## dimerized Si(100) (2×1) fully covered by OH/H pairs, one per dimer, with the OH groups in line along one side of the row, surface Si atom (bonded to 3 Si, and to Cl of the adsorbate; 1.6 Å below the adsorbate-free surface's top heavy atom) beside reacted SiHCl3 (split into Cl2H2OSi (with OH from the slab, with no bond to the surface) and Cl (on Si)), surface coverage 0.85 nm⁻²
r2SCAN on r2SCAN+rVV10 geometries results
remark: other products may be lower
net Bader charge of the silicon atom in the ground state: 0.51 e
q_Bader(Si) with the core hole (hole charge included): -0.55 e

## α-quartz SiO2, F–vacancy complex (F_O–V_O), in the q = -1 charge state
DFT-r2SCAN results
net atomic charge from Bader analysis for one Si atom 1.4 Å from the center of the defect: 2.89 e
net atomic charge from Bader analysis for one Si atom 1.7 Å from the center of the defect: 2.05 e
net atomic charge from Bader analysis for one O atom 1.9 Å from the center of the defect: -1.61 e
net atomic charge from Bader analysis for one O atom 2.1 Å from the center of the defect: -1.62 e
net atomic charge from Bader analysis for one O atom 2.3 Å from the center of the defect: -1.61 e
net atomic charge from Bader analysis for one O atom 2.8 Å from the center of the defect: -1.62 e